Compound & Space group & System & Functional & Remark & Formation energy E_f [eV] \\
\hline
MoNbZrN3 & P-3m1 & neutral Mo_Nb, 48-atom cell, from the pure elements & HSE & doubtful: it includes the strain energy of another functional's geometry & 2.0 \\
Al2Ga5InP8 & Pm & neutral P_i, 32-atom cell, from the pure elements & revTPSS & doubtful: it includes the strain energy of another functional's geometry & 3.2 \\